Compound & Symmetry & System & Theory & Remark & Result \\
\hline
InCuMg$_2$Ba & #42 & - & GGA-PBEsol & - & V/N 26.0 A^3/atom \\
TiS2I2 & - & V substituting for Ti in a sheet, 1 in 8 & GGA-PBEsol & - & M$_{tot}$ per cell 1 μB; maximum local spin moment 0.792 μB \\
ordered Hf$_{0.75}$Ti$_{0.25}$NiSi & #215 & - & MACE-MPA-0 (machine-learned potential) & - & G$_{Hill}$ 76.30 GPa; Hill Young's modulus E$_H$ 197.1 GPa; highest Γ-point phonon frequency of the simulation cell 331.6 cm⁻¹; mixing energy relative to TiNiSi and HfNiSi in the F$\bar{4}$3m structure 2.596 meV/atom; ν$_{VRH}$ 0.292; speed of sound (longitudinal, polycrystalline) 5.605 km s⁻¹ \\
Sn$_6$Ni$_4$Ca (001) & #121 & 4.7 Å film & optB88-vdW & - & density of states within about 0.2 eV of the Fermi energy 0.665 states/eV per atom \\
Hg6SSe2Te3 & P1 & neutral Se-on-Te antisite (site 1 of 3), 36-atom cell & r²SCAN & - & theoretical ε(lowest unoccupied) − ε(highest occupied) 0.000 eV \\
ordered Ga$_{0.6}$Al$_{0.4}$P (100) & #5 & 12.9 Å film & r²SCAN+D3(BJ) & - & theoretical minimum vertical band gap 1.629 eV \\
Pb4GeTe5 & I4 & - & LDA & doubtful & harmonic average of the effective mass of holes over crystal directions 0.156 m₀ \\
V$_2$MgO$_2$F$_6$ & #5 & neutral O$_{i}$ defect, 33-atom cell, from the pure elements & r²SCAN & - & formation energy 1.52 eV \\